Simulation summary

| Compound | Space group | Case | Method | Result |
|---|---|---|---|---|
| Cr1 Na2 Pu1 S4 | P2/m, #10 | - | HSE06 | calculated least direct gap 0.96 eV |
| rock-salt ThN | - | - | r2SCAN | plasma frequency 6.70 eV; rms Fermi velocity 7.54 ×10⁵ m/s; resistivity times mean free path 9.04 ×10⁻¹⁶ Ω m² |
| As3 La8 N1 Se4 | R-3m, #166 | - | r²SCAN+rVV10 | electrons per atom (filled shells, As 4p) 3.7; band centre from the Fermi level (filled shells, As 4p) -2.57 eV; electrons per atom (filled shells, N 2p) 4.0; band centre from the Fermi level (filled shells, N 2p) -2.64 eV; electrons per atom (filled shells, Se 4p) 4.5; band centre from the Fermi level (filled shells, Se 4p) -4.05 eV |
| Al3 Ba2 Mg1 Sn4 | P-4m2, #115 | - | r2SCAN | quadrupole coupling size (Mg) 0.912 MHz; highest NQR line (Mg) 0.274 MHz |
| Mo5 Nb4 V1 | P4/mmm, #123 | - | r2SCAN | elastic constant (C11) 390 GPa; elastic constant (C12) 145 GPa; elastic constant (C13) 148 GPa; elastic constant (C33) 395 GPa; elastic constant (C44) 47.0 GPa; elastic constant (C66) 50.0 GPa |
| Br4 Hg1 In1 Li1 | C2/m, #12 | - | r²SCAN+rVV10 | volume 33.0 Å³ per atom |
| Al3 Y3 Zn1 | C2/m, #12 | - | r2SCAN | nearest neighbours (Zn–Al) 2.57 Å; nearest neighbours (Al–Al) 2.61 Å; nearest neighbours (Y–Al) 3.07 Å |
| Nb6 Ni1 V1 | I4/mmm, #139 | - | r2SCAN | quadrupole coupling size (Ni) 6.19 MHz; highest NQR line (Ni) 3.09 MHz |
| Ir1 Sc1 Y1 | Pnma, #62 | - | r2SCAN | colour CIELAB (L*) 72; colour CIELAB (a*) 4; colour CIELAB (b*) -4; colour CIELAB (C*) 5 |
| Np1 O6 Sc1 Sr2 | P21/c, #14 | - | r2SCAN | volume 14.2 Å³ per atom |
| Ru1 Ta2 Zr2 | I4/mmm, #139 | - | r2SCAN | mean Bader basin volume (Zr) 14.7 Å³; mean Bader basin volume (Ta) 20.3 Å³; mean Bader basin volume (Ru) 23.1 Å³ |
| Au3 Pd1 | Pmmn, #59 | - | r2SCAN | permittivity at 633 nm (ε1) -5.5; permittivity at 633 nm (ε2) 15 |
| Cs5AuI4 | I4/m | - | r²SCAN+rVV10 | volume 54.4 Å³ per atom |
| Au1 O3 Sr2 | Immm, #71 | - | r2SCAN | shear modulus 44.9 GPa; Young's modulus 117 GPa; Poisson ratio 0.30; density 7.27 g/cm³; hydrostatic bulk modulus 88.6 GPa; universal anisotropy index 2.0 |
| Bi2 Nb1 Ti8 | C2/m, #12 | - | r2SCAN | magnetic moment 0.00 μB per atom |
| Ag1 I6 K1 Sn2 | R3, #146 | - | r²SCAN+rVV10 | field gradient Vzz (K) 0.22 ×10²¹ V/m²; field gradient's asymmetry (K) 0.00; quadrupole coupling size (K) 0.317 MHz; highest NQR line (K) 0.158 MHz; field gradient Vzz (Ag) -0.056 ×10²¹ V/m²; field gradient's asymmetry (Ag) 0.00 |
| Ca2 S1 | R-3m, #166 | - | r²SCAN+rVV10 | resistivity times mean free path along worst axis 161 ×10⁻¹⁶ Ω m² |
| As2 Au1 Ge1 | I-42d, #122 | - | r2SCAN | volume 23.7 Å³ per atom |
| Co1 Ga1 Rh2 | Fm-3m, #225 | - | r2SCAN | density 10.6 g/cm³ |
| RbHg2I | Cmcm | - | r²SCAN+rVV10 shifted to the HSE06 gap | refractive index at 589 nm (along a) 4.23; refractive index at 589 nm (along b) 2.79; refractive index at 589 nm (along c) 4.20 |
| Ge1 S5 Sr2 Y1 | Cmc21, #36 | - | r2SCAN | shear modulus 25.7 GPa; Young's modulus 65.0 GPa; Poisson ratio 0.27; density 3.74 g/cm³; hydrostatic bulk modulus 44.2 GPa; universal anisotropy index 0.90 |
| Ba1 Ge1 Mo1 O5 | C2/c, #15 | - | r²SCAN+U | magnetic moment 0.00 μB per atom |
| Eu1 I3 In1 | Cmcm, #63 | 151Eu Mössbauer spectrum | r²SCAN+rVV10 | isomer shift against EuF3 (Eu) -13.3 mm/s; quadrupole coupling (Eu) 2.79 mm/s; field gradient Vzz (Eu) 2.22 ×10²¹ V/m²; field gradient's asymmetry (Eu) 0.01 |
| Cu1 F2 | Pnma, #62 | - | r²SCAN+U | mean Bader charge (Cu) 1.46 e; mean Bader charge (F) -0.73 e |
| Au1 Cu4 Pt3 | I4/mmm, #139 | - | r2SCAN | field gradient Vzz (Cu) -0.66 ×10²¹ V/m²; field gradient's asymmetry (Cu) 0.77; quadrupole coupling size (Cu) 3.51 MHz; highest NQR line (Cu) 1.92 MHz |
| brannerite-type ZnV2O6 | - | - | r2SCAN | distance to the next valence band 0.54 eV |
| Cl6 Fr1 Pa1 | R-3m, #166 | - | r²SCAN with spin–orbit coupling | valence spin splitting 0.00 meV; valence spin splitting coefficient α 0.00 eV Å; conduction spin splitting 0.00 meV; conduction spin splitting coefficient α 0.00 eV Å |
| Fe2IrSi | F-43m | - | r2SCAN | nearest neighbours (Fe–Fe) 2.51 Å; nearest neighbours (Fe–Ir) 2.51 Å; nearest neighbours (Fe–Si) 2.51 Å |
| Au2 Ba1 In1 Se4 | I222, #23 | - | r²SCAN+rVV10 | field gradient Vzz (Ba) -0.97 ×10²¹ V/m²; field gradient's asymmetry (Ba) 0.78; quadrupole coupling size (Ba) 5.54 MHz; highest NQR line (Ba) 3.04 MHz; field gradient Vzz (In) -0.61 ×10²¹ V/m²; field gradient's asymmetry (In) 0.77 |
| Tb3Pd7P4 | C2/m | - | r2SCAN | shear modulus 56.3 GPa; Young's modulus 149 GPa; Poisson ratio 0.33; density 9.58 g/cm³; hydrostatic bulk modulus 144 GPa; universal anisotropy index 0.17 |
| Al1 Cu2 Ga1 Te4 | I-4, #82 | - | r²SCAN+rVV10 | shear modulus 27.6 GPa; Young's modulus 71.6 GPa; Poisson ratio 0.30; density 5.65 g/cm³; hydrostatic bulk modulus 58.2 GPa; universal anisotropy index 0.70 |
| Y3Ru2Si4 | C2/m | - | r2SCAN | volume 18.8 Å³ per atom |